DFT results

We ran r²SCAN+rVV10 on a (010)-oriented surface of YHfNi2Al4 (space group Amm2) (4.1 Å film) and found that its DOS near EF (about ±0.2 eV) is 0.807 states/eV per atom.

When a (001)-oriented surface of SbP5 (space group P21/m) (16.3 Å film) is calculated with r²SCAN+SOC, the DOS near EF (about ±0.2 eV) is 0.055 states/eV per atom.

We ran PBEsol on CoNi5 (space group P4/mmm) and found that its DOS near EF (about ±0.2 eV) is 1.352 states/eV per atom, its spin polarization near the Fermi level is -75.59 %, its shear modulus (VRH average) is 116.5 GPa, its Hill-averaged Young's modulus is 299.6 GPa, its elastic stiffness constant C11 is 427.8 GPa and its elastic stiffness constant C12 is 95.45 GPa.

We ran PBEsol on a (100)-oriented surface of Ba2CuO3 (space group Immm) (7.5 Å film) and found that its DOS near EF (about ±0.2 eV) is 0.216 states/eV per atom.

When BaSrZnAl (space group R3m) is calculated with HSE06, the DOS near EF (about ±0.2 eV) is 0.914 states/eV per atom and the mean Fermi velocity ⟨vF⟩ is 2.918 10⁵ m/s.

When a (100)-oriented surface of SrZn2InGa (space group I4mm) (4.4 Å film) is calculated with HSE12s, the DOS near EF (about ±0.2 eV) is 0.530 states/eV per atom.

When a (010) film of Ca6Pd5Ag (about 15 Å thick ({110} on the underlying cubic axes)) is calculated with HSE06 (remark: doubtful), the DOS near EF (about ±0.2 eV) is 0.292 states/eV per atom.

When a (001)-oriented surface of Mg4CuGa (space group C2/c) (4.8 Å film) is calculated with r2SCAN, the DOS near EF (about ±0.2 eV) is 0.398 states/eV per atom.

We ran PBEsol on a (110)-oriented surface of FeCoPdNi (space group P4mm) (5.4 Å film) and found that its DOS near EF (about ±0.2 eV) is 1.168 states/eV per atom, its spin polarization near the Fermi level is -73.30 % and its maximum local spin moment is 3.075 μ_B.

When the (110) surface of MnRhSb (space group F-43m) (6.4 Å film) is calculated with PBEsol, the DOS near EF (about ±0.2 eV) is 0.955 states/eV per atom and the maximum local spin moment is 3.852 μ_B.

We ran PBEsol on a (11-20)-oriented surface of Rh4Co (space group R-3m) (7.9 Å film) and found that its DOS near EF (about ±0.2 eV) is 1.545 states/eV per atom, its spin polarization near the Fermi level is -5.23 % and its maximum local spin moment is 1.958 μ_B.

We ran HISS on a (110)-oriented surface of Ca5Ag (space group P4/mmm) (5.3 Å film) and found that its DOS near EF (about ±0.2 eV) is 0.742 states/eV per atom.